Calculated properties

Q: What does SevenNet-l3i5 (machine-learned potential) give for Nb3VO8 (Pmmm)?
A: The B0 is 177 GPa.

Q: What does MACE-MPA-0 (machine-learned potential) give for Mo5Re (C2/m)?
A: The B0 is 310 GPa.

Task: estimate the PET-OMat-S (machine-learned potential) result for Mg4LaIn3 (P4/mmm).
Answer: B0 41 GPa

Q: What does DFT-r2SCAN give for TaIr2 (Fd-3m) (same cell size and shape as TaCo2)?
A: The B0 is 759 GPa.

Task: estimate the DFT-HSE06 result for RhCo2Ni2Al5 (P4/mmm).
Answer: B0 192 GPa

Q: What does PET-OMAD-S (machine-learned potential) give for MgCdZnHgTe4 (Pmm2)?
A: The B0 is 41 GPa.

Task: estimate the DFT-PBEsol result for LuYAsSb (R3m).
Answer: B0 75 GPa

Q: What does SevenNet-l3i5 (machine-learned potential) give for Y8Au (P-62m)?
A: The B0 is 44 GPa.

Q: What does PET-OMat-S (machine-learned potential) give for Hg4Sn4S2Te5Se (P2/m)?
A: The B0 is 45 GPa.

Q: What does EAM (force field) give for CoAg (P21/m) (remark: doubtful)?
A: The B0 is 138 GPa.

Q: What does DFT-r2SCAN give for AgAu3Sb (C2/c)?
A: The B0 is 101 GPa.

Q: What does EAM (force field) give for Pd2Pt2Ni7 (C2/m)?
A: The B0 is 177 GPa.

Q: What does DFT-PBEsol give for RuSn4 (P3121)?
A: The B0 is 86 GPa.

Q: What does DFT-r2SCAN give for ScPd6In2 (P-62m)?
A: The B0 is 137 GPa.

Task: estimate the rVV10 result for C6N4 (P21/c).
Answer: B0 11 GPa

Task: estimate the DFT-HSE06 result for ZrTlAl2 (P4/mmm).
Answer: B0 91 GPa

Task: estimate the DFT-PBEsol result for CuPtNi2Al2 (Amm2).
Answer: B0 184 GPa

Task: estimate the PET-OMat-S (machine-learned potential) result for Ta2NbB6 (R-3m).
Answer: B0 287 GPa

Q: What does DFT-PBEsol give for AgCu2Sn4 (R-3m)?
A: The B0 is 79 GPa.

Q: What does rVV10 give for Al2TeSe4 (C2/m)?
A: The B0 is 22 GPa.

Task: estimate the DFT-HSE06 result for V3CuN (Pm-3m).
Answer: B0 243 GPa

Task: estimate the DFT-PBEsol result for Hf2MnAu9 (P4/mmm).
Answer: B0 159 GPa

Q: What does DFT-r2SCAN give for Ca2YTe3 (P-3m1)?
A: The B0 is 47 GPa.

Q: What does PET-OMat-S (machine-learned potential) give for MgZn3STe3 (R3m)?
A: The B0 is 43 GPa.

Task: estimate the DFT-r2SCAN result for Pd8Li (I4/mmm) (same cell size and shape as Pd8Cu).
Answer: B0 163 GPa

Task: estimate the DFT-PBEsol result for cubic perovskite BaTiO3.
Answer: B0 180 GPa
When it is measured, the bulk modulus is 200 GPa (cubic perovskite).

Task: estimate the MACE-MPA-0 (machine-learned potential) result for ZrCrAs (Pnma) (on the lattice of ZrCrP).
Answer: B0 225 GPa

Task: estimate the PET-OMat-S (machine-learned potential) result for SrPt2Zn3 (C2/m).
Answer: B0 68 GPa

Task: estimate the rev-vdW-DF2 result for AlSBr (P21/m).
Answer: B0 15 GPa

Q: What does DFT-r2SCAN give for Sc2CoSn (P4/mmm) (remark: doubtful: it relaxed to a cell whose proportions differ from the given one's by over 8%)?
A: The B0 is 87 GPa.

Task: estimate the DFT-HSE06 result for Sr2ZrO2Se2 (I4/mmm).
Answer: B0 74 GPa

Q: What does DFT (LDA) give for 1T-TaSe2?
A: The B0 is 59 GPa.
Experiment gives TaSe2 (phase not stated) a bulk modulus of 44 GPa.